An added S atom (bonded to 1 Al at 2.24 Å and 2 Ga at 2.26 Å; 0.6 Å into the Al0.25Ga0.75N from the interface at the N face (000-1) of Al0.25Ga0.75N) at an N dangling bond (backed by two Ga and one Al) with S in place of the N (charge 0; 0.6 Å into the Al0.25Ga0.75N from the interface at the N face (000-1) of Al0.25Ga0.75N) in a stack of (0001) Al₀.₂₅Ga₀.₇₅N capped with Al₂O₃ was studied in HSE06 hybrid DFT (remark: one small model of the interface; the glass has partly ordered), where its ground-state IAO charge of S equals -0.23 e.